Simulation summary

Crystal	Symmetry	System	Theory	Remark	Result
Ti3AlC2	P63/mmc	+1.5% biaxial strain in the (0001) plane	vdW-DF-cx	-	electronic density of states near the Fermi level (within about 0.4 eV) 0.318 states/eV per atom
Pt4B3	C2/c	-	PBE+rVV10L	-	electronic density of states near the Fermi level (within about 0.4 eV) 0.230 states/eV per atom
Y2Ni8GaAl	Cmmm	+1% (010) biaxial strain, out-of-plane dimension fixed	optB88-vdW	-	electronic density of states near the Fermi level (within about 0.4 eV) 0.654 states/eV per atom
WNbAl10	P312	-2% [0001] uniaxial strain	rev-vdW-DF2	doubtful	electronic density of states near the Fermi level (within about 0.4 eV) 0.297 states/eV per atom
HfW3Mo2N6	C2/m	pressurized to 6 GPa	PW91	-	electronic density of states near the Fermi level (within about 0.4 eV) 0.371 states/eV per atom
Mo3ReS8	Pmm2	-	optB86b-vdW	-	electronic density of states near the Fermi level (within about 0.4 eV) 0.241 states/eV per atom
InH3	Pm-3m	-	revPBE	-	electronic density of states near the Fermi level (within about 0.4 eV) 0.115 states/eV per atom
Ag2S	P4_32_12	-	DFT-LDA	-	electronic density of states near the Fermi level (within about 0.4 eV) 0.152 states/eV per atom; maximum zone-centre vibrational frequency of the computational cell 305.0 cm^-1
CaCdPt5Zn5	P3m1	-	GGA-PBE	-	electronic density of states near the Fermi level (within about 0.4 eV) 0.416 states/eV per atom
W3ReS8	Pmm2	ε = +2.4% along [001], all other strain components zero	GFN1-xTB (tight binding)	doubtful: it relaxed to a cell whose proportions differ from the given one's by over 8%	electronic density of states near the Fermi level (within about 0.4 eV) 0.209 states/eV per atom; strain energy 4.377 meV/atom; tension-positive uniaxial stress 3.449 GPa
Nb6WC2N5	P3m1	(0001) in-plane biaxial strain of +1%	LAK	-	electronic density of states near the Fermi level (within about 0.4 eV) 0.278 states/eV per atom
HfZrAu2Al2	P-62m	-	WC	-	electronic density of states near the Fermi level (within about 0.4 eV) 0.456 states/eV per atom
La-123 (Ba2LaCu3O7)	-	pressurized to 10 GPa	GGA-PBEsol	-	electronic density of states near the Fermi level (within about 0.4 eV) 0.319 states/eV per atom
GaVC2	P3m1	(0001) in-plane biaxial strain of +2%	DFT-LDA	doubtful: the average over energy may be far from the value at the Fermi level itself, and can even change the other way	electronic density of states near the Fermi level (within about 0.4 eV) 0.382 states/eV per atom
Fe3Pt3Pd2Ni4	Pmm2	-	GGA-PBE	-	electronic density of states near the Fermi level (within about 0.4 eV) 0.972 states/eV per atom; electron spin polarization in an energy window around EF -52.09 %; largest local magnetic moment (spin contribution) 3.154 Bohr magnetons
HfSiW2O10	Pmm2	-	GGA-PBE	doubtful	electronic density of states near the Fermi level (within about 0.4 eV) 0.079 states/eV per atom
Fe3GaB	Pm-3m	spins alternating (111) planes	SCAN	-	electronic density of states near the Fermi level (within about 0.4 eV) 0.494 states/eV per atom; largest local magnetic moment (spin contribution) 2.334 Bohr magnetons
HfTi2VS8	P2/m	-	GGA-PBE	doubtful: the average over energy may be far from the value at the Fermi level itself, and can even change the other way	electronic density of states near the Fermi level (within about 0.4 eV) 0.320 states/eV per atom
simple cubic Sb	-	-	GGA-PBEsol	doubtful	electronic density of states near the Fermi level (within about 0.4 eV) 0.554 states/eV per atom
TiTaGeSi3	C222	-	r2SCAN meta-GGA	-	electronic density of states near the Fermi level (within about 0.4 eV) 0.277 states/eV per atom
TiMo3Se8	Imm2	-	rev-vdW-DF2	-	electronic density of states near the Fermi level (within about 0.4 eV) 0.391 states/eV per atom
Si3C2Ge	P3m1	pressurized to 20 GPa	DFT-LDA	-	electronic density of states near the Fermi level (within about 0.4 eV) 0.163 states/eV per atom
Ni6Al7In2	R3	+1.2% [1-100] uniaxial strain	RPBE	-	electronic density of states near the Fermi level (within about 0.4 eV) 0.303 states/eV per atom
AgSbOTe	P3m1	at the lattice parameters of AgSbOSe	GGA-PBEsol	-	electronic density of states near the Fermi level (within about 0.4 eV) 0.380 states/eV per atom
NbW2MoS8	Pmm2	on the lattice of NbW2MoSe8	rev-vdW-DF2	-	electronic density of states near the Fermi level (within about 0.4 eV) 0.225 states/eV per atom
WSe3	P6/mmm	-	r2SCAN meta-GGA	-	electronic density of states near the Fermi level (within about 0.4 eV) 0.657 states/eV per atom; Hill shear modulus 32.98 GPa; VRH Young's modulus 84.32 GPa; stiffness matrix element C11 129.1 GPa; stiffness matrix element C12 34.34 GPa; stiffness matrix element C13 21.47 GPa
TaW2MoSe8	P3m1	-	PBE+D3(BJ)	-	electronic density of states near the Fermi level (within about 0.4 eV) 0.200 states/eV per atom
GeSi7C7Sn	P3m1	-1% [0001] uniaxial strain	DFT-LDA	-	electronic density of states near the Fermi level (within about 0.4 eV) 0.132 states/eV per atom; strain energy 1.581 meV/atom; tension-positive uniaxial stress -3.990 GPa
Sr2PdAu3Ge4	I212121	-	GGA-PBEsol	-	electronic density of states near the Fermi level (within about 0.4 eV) 0.395 states/eV per atom; energy difference ΔE with respect to the C222 ordered configuration 1.553 meV/atom
Ca2IrO4	Cmce	-	optB88-vdW	-	electronic density of states near the Fermi level (within about 0.4 eV) 0.502 states/eV per atom
WNbSe2Te2	P3m1	-	r2SCAN meta-GGA	doubtful	electronic density of states near the Fermi level (within about 0.4 eV) 0.420 states/eV per atom
ZrTi2N3	P2/m	+1.2% [010] uniaxial strain	GGA-PBEsol	-	electronic density of states near the Fermi level (within about 0.4 eV) 0.408 states/eV per atom; strain energy 1.725 meV/atom; tension-positive uniaxial stress 4.680 GPa